monoclinic WNbS2Se2 (Pm, #6), +1.5% uniaxial strain along [010], other dimensions held
functional: PBE+D3(BJ)
DOS near EF (about ±0.4 eV): 0.375 states/eV per atom
energy relative to the unstrained structure: 2.310 meV per atom
uniaxial stress σ (positive in tension): 2.732 GPa

TaNbN2 (Amm2), +1% uniaxial strain along [100]
functional: LAK
DOS near EF (about ±0.4 eV): 0.140 states/eV per atom

Hf2VN3 (P21/m), spins ferromagnetic
functional: LDA
DOS near EF (about ±0.4 eV): 0.511 states/eV per atom
largest local spin magnetic moment μ_spin: 0.001 μB

orthorhombic ordered Zr0.5Ti0.5Ge (Pmmn, #59)
functional: r2SCAN
DOS near EF (about ±0.4 eV): 0.406 states/eV per atom

WTaAl10 (P312)
functional: PBE
remark: doubtful
DOS near EF (about ±0.4 eV): 0.284 states/eV per atom

CrTi4NbN6 (P-3m1), +1% uniaxial strain along [0001]
functional: LAK
DOS near EF (about ±0.4 eV): 0.373 states/eV per atom
spin polarization near the Fermi level: -1.90 %
largest local spin magnetic moment μ_spin: 2.564 μB

rhombohedral In2Al7Ni6 (R3, #146), +2.4% uniaxial strain along [1-100], other dimensions held
functional: PBE
DOS near EF (about ±0.4 eV): 0.309 states/eV per atom
energy relative to the unstrained structure: 5.536 meV per atom
uniaxial stress σ (positive in tension): 4.836 GPa

hexagonal Zn3Ni4La2Ge3 (P6/mmm, #191), +2.4% biaxial strain in the (0001) plane
functional: AM05
DOS near EF (about ±0.4 eV): 0.580 states/eV per atom

orthorhombic CoMnP (Pnma, #62), -1.5% biaxial strain in the (100) plane
functional: PBEsol
DOS near EF (about ±0.4 eV): 0.518 states/eV per atom
spin polarization near the Fermi level: -10.88 %
largest local spin magnetic moment μ_spin: 2.462 μB
energy relative to the unstrained structure: 6.674 meV per atom
mean in-plane normal stress in the tension-positive convention: -6.752 GPa

monoclinic Sc2YN3 (C2/m, #12), +0.75% uniaxial strain along [010]
functional: LDA
DOS near EF (about ±0.4 eV): 0.045 states/eV per atom
energy relative to the unstrained structure: 0.703 meV per atom
uniaxial stress σ (positive in tension): 2.680 GPa

trigonal WSi3C4 (P3m1, #156)
functional: GFN1-xTB (tight binding)
remark: doubtful: the average over energy may be far from the value at the Fermi level itself, and can even change the other way
DOS near EF (about ±0.4 eV): 0.278 states/eV per atom

orthorhombic NbV2TiO8 (Cmmm, #65), -0.5% uniaxial strain along [100]
functional: PBE
DOS near EF (about ±0.4 eV): 0.449 states/eV per atom
spin polarization near the Fermi level: 91.79 %
largest local spin magnetic moment μ_spin: 1.353 μB
energy relative to the unstrained structure: 0.401 meV per atom
uniaxial stress σ (positive in tension): -2.139 GPa